Calculated properties

1. RbK2I3 in P-3m1, trigonal: vdW-DF2 bulk modulus 12 GPa
2. tetragonal Hf$_3$Pt$_2$Au in P4/mmm: PET-OMat-S (machine-learned potential) bulk modulus 164 GPa
3. orthorhombic CaSnO$_3$ in Cmcm: PET-OMAD-S (machine-learned potential) bulk modulus 139 GPa [experiment: CaSnO3 (GdFeO3-type perovskite, Pnma): bulk modulus 163 GPa (isothermal, from high-pressure compression)]
4. triclinic Mg$_4$Cd$_2$TeSe$_5$ in P1: GGA-PBEsol bulk modulus 46 GPa
5. trigonal Ba$_3$Fe$_2$PbO$_9$ in P-3m1: PET-OMat-S (machine-learned potential) (remark: not the ground state) bulk modulus 105 GPa
6. cubic BeNbOsGa in F-43m: PET-MAD-S 1.6+D3(BJ) (machine-learned potential) bulk modulus 203 GPa
7. monoclinic SnPb$_3$O$_8$ in Pm: GGA-PBEsol bulk modulus 108 GPa
8. orthorhombic Mg$_4$N$_2$Se in Cmcm: GGA-PBEsol bulk modulus 93 GPa
9. monoclinic SrO$_2$ in C2/c: r²SCAN bulk modulus 70 GPa
10. trigonal Ni$_3$Ga$_2$Zn in P-3m1: HSE bulk modulus 164 GPa
11. LaYGa2 in Amm2: GGA-PBEsol bulk modulus 59 GPa
12. cubic CsO$_4$I in F-43m: GGA-PBEsol bulk modulus 10 GPa
13. cubic Gd$_3$ScO in Pm-3m: GGA-PBEsol (remark: not the ground state) bulk modulus 69 GPa
14. tetragonal ScPdGaAl$_4$ in P4/mmm: PET-MAD-S 1.6 (machine-learned potential) bulk modulus 87 GPa
15. rhombohedral ordered Cd$_{0.25}$Hg$_{0.25}$Zn$_{0.5}$Se in R3m: PET-MAD-S 1.6+D3(BJ) (machine-learned potential) bulk modulus 55 GPa
16. Ir2CuAl in P4mm: PET-MAD-S 1.6 (machine-learned potential) bulk modulus 225 GPa
17. hexagonal Sc$_3$AuIn$_2$Al$_3$ in P-62m: GGA-PBEsol bulk modulus 92 GPa
18. Cd2HgMgS4 in Pmm2: PET-OMat-S (machine-learned potential) bulk modulus 53 GPa
19. MgCd3STe3 in P3m1: MACE-MPA-0 (machine-learned potential) bulk modulus 36 GPa
20. rhombohedral MnSiO$_3$ in R-3: GGA-PBEsol bulk modulus 196 GPa [experiment: MnSiO3 (clinopyroxene P21/c): bulk modulus 102 GPa]
21. tetragonal Pt$_2$CuAu in I4/mmm: PET-OMAD-S (machine-learned potential) bulk modulus 216 GPa
22. tetragonal La$_3$AuIn$_2$ in P4/mmm: HSE bulk modulus 53 GPa
23. tetragonal BaMgAu$_2$Ga in I-4m2: PET-OMat-S (machine-learned potential) bulk modulus 49 GPa
24. tetragonal Sr$_2$Na$_2$NiO$_2$Se$_2$ in I4/mmm: r²SCAN (remark: doubtful) bulk modulus 60 GPa
25. monoclinic MoTiSiGe$_3$ in C2: HSE bulk modulus 155 GPa
26. trigonal Sn$_3$SSe$_3$Te$_2$ in P3m1: rVV10 bulk modulus 28 GPa
27. Hf2PbN in P63/mmc, hexagonal: SevenNet-0 (machine-learned potential) bulk modulus 145 GPa
28. MgRuSn2O6 in C2/m: GGA-PBEsol bulk modulus 136 GPa
29. triclinic ordered NaAuBaTe$_{0.5}$Se$_{1.5}$ in P1: GGA-PBEsol bulk modulus 29 GPa
30. hexagonal ordered Mg$_{0.5}$Zn$_{1.5}$Ag in P6/mmm: PET-OMAD-S (machine-learned potential) bulk modulus 85 GPa
31. rhombohedral ordered Cd$_{0.6}$Zn$_{0.4}$S$_{0.6}$Se$_{0.4}$ in R3m: PET-OMat-S (machine-learned potential) bulk modulus 54 GPa
32. orthorhombic GaAlPN in Pmm2: r²SCAN bulk modulus 127 GPa